Computed values

According to r2SCAN, LiRaBS₃ [P2₁/c] has an electric field gradient V_zz at Li of -0.042 ×10²¹ V/m², a Li-site field-gradient asymmetry parameter of 0.31, a magnitude of e²qQ/h at the Li site of 0.041 MHz, a highest nuclear quadrupole resonance frequency of lithium of 0.021 MHz, an electric field gradient V_zz at Ra of 4.91 ×10²¹ V/m² and a Ra-site field-gradient asymmetry parameter of 0.78.

At the r2SCAN level, Ca₂PdCu₃Sn₄ [P4̄m2] shows an electric field gradient V_zz at Ca of 0.55 ×10²¹ V/m², a Ca-site field-gradient asymmetry parameter of 0.56, a magnitude of e²qQ/h at the Ca site of 0.547 MHz, a highest nuclear quadrupole resonance frequency of calcium of 0.113 MHz, an electric field gradient V_zz at Pd of 1.45 ×10²¹ V/m² and a Pd-site field-gradient asymmetry parameter of 0.00.

At the r2SCAN+rVV10 level, Sr₄AsSe₂ [Cmcm] shows an electric field gradient V_zz at As of 9.23 ×10²¹ V/m², an As-site field-gradient asymmetry parameter of 0.93, a magnitude of e²qQ/h at the As site of 69.4 MHz, a highest nuclear quadrupole resonance frequency of arsenic of 39.4 MHz, an electric field gradient V_zz at Se of -0.58 ×10²¹ V/m² and a Se-site field-gradient asymmetry parameter of 1.

At the r2SCAN+rVV10 level, Rb₂SrInSb₂ [Ibam] shows an electric field gradient V_zz at Sb of -23.0 ×10²¹ V/m², a Sb-site field-gradient asymmetry parameter of 0.95, a magnitude of e²qQ/h at the Sb site of 302 MHz and a highest nuclear quadrupole resonance frequency of antimony of 80.4 MHz.

According to r2SCAN, SrPd₂SnSb [P4/nmm] has an electric field gradient V_zz at Sb of 4.27 ×10²¹ V/m², a Sb-site field-gradient asymmetry parameter of 0.00, a magnitude of e²qQ/h at the Sb site of 56.0 MHz and a highest nuclear quadrupole resonance frequency of antimony of 16.8 MHz.

According to r2SCAN, La₂Pt₆InB [R3̄m] has an electric field gradient V_zz at In of -14.2 ×10²¹ V/m², an In-site field-gradient asymmetry parameter of 0.00, a magnitude of e²qQ/h at the In site of 265 MHz and a highest nuclear quadrupole resonance frequency of indium of 44.2 MHz.

According to r2SCAN, MgSb2O2(PO4)2 [P1] has an electric field gradient V_zz at Mg of 2.87 ×10²¹ V/m², a Mg-site field-gradient asymmetry parameter of 0.96, a magnitude of e²qQ/h at the Mg site of 13.8 MHz and a highest nuclear quadrupole resonance frequency of magnesium of 3.68 MHz.

According to r2SCAN, Zr3Cu4Sn2 [P-62m] has an electric field gradient V_zz at Zr of -3.34 ×10²¹ V/m², a Zr-site field-gradient asymmetry parameter of 0.02, a magnitude of e²qQ/h at the Zr site of 14.2 MHz, a highest nuclear quadrupole resonance frequency of zirconium of 4.26 MHz, an electric field gradient V_zz at Sn of -8.74 ×10²¹ V/m² and a Sn-site field-gradient asymmetry parameter of 0.00.

At the r2SCAN level, BaAu₆Sb₄ [P6̄] shows an electric field gradient V_zz at Ba of -2.42 ×10²¹ V/m², a Ba-site field-gradient asymmetry parameter of 0.00, a magnitude of e²qQ/h at the Ba site of 13.8 MHz and a highest nuclear quadrupole resonance frequency of barium of 6.91 MHz.

At the r2SCAN+rVV10 level, La₆Sb₃P₂Se [C2/m] shows an electric field gradient V_zz at P of -0.41 ×10²¹ V/m², a P-site field-gradient asymmetry parameter of 0.05, an electric field gradient V_zz at Se of -1.91 ×10²¹ V/m² and a Se-site field-gradient asymmetry parameter of 0.21.

At the r2SCAN level, LaIrPtAl₂ [P4/nmm] shows an electric field gradient V_zz at La of 1.30 ×10²¹ V/m², a La-site field-gradient asymmetry parameter of 0.00, a magnitude of e²qQ/h at the La site of 6.48 MHz and a highest nuclear quadrupole resonance frequency of lanthanum of 1.39 MHz.

At the r2SCAN level, MgPt₆Cu [Fm3̄m] shows an electric field gradient V_zz at Mg of 0.00 ×10²¹ V/m² and an electric field gradient V_zz at Cu of 0.00 ×10²¹ V/m².